First-principles data

Calculations on tetragonal Ba2CaReO6 (100) (slab thickness = 5.9 Å) with HSE yield a work function of 2.48 eV.
With BEEF-vdW, we obtain for Si substituting for Bi in Ba2SrNBi (P2/m) (1 in 6) (remark: doubtful) a net spin moment of the cell of 0.084 μB and a largest spin moment on one atom of 0.002 μB.
Calculations on the hafnium zirconium niobium sulfide HfZrNbS6 (P312) with vdW-DF3-opt2 yield a calculated band gap of 0.00 eV.
With LDA, we obtain for lead substituting for thallium (site 1 of 2) in rubidium scandium thallium iodide RbScTl2I6 (R3) (1 of 6 replaced) a largest spin moment on one atom of 0.470 μB.
With GGA-PBEsol, we obtain for intermetallic ZrCuGa (100) (Pnma) (slab thickness = 6.5 Å) a work function of 4.61 eV.
Calculations on LaSeCl (100) (Pnma) (slab thickness = 11.3 Å) with HSE yield a surface energy of 0.66 J/m².
With r²SCAN, we obtain for HgIn4As4Se (R3m) a lattice constant a of 4.327 Å, a lattice constant c of 53.14 Å, a density of 6.006 g/cm³, a mean distance to the nearest neighbour of 2.623 Å and a shortest distance between two atoms of 2.569 Å.
Calculations on MoSiGe (P3212) with optB86b-vdW yield a volume of 14.4 Å³ per atom.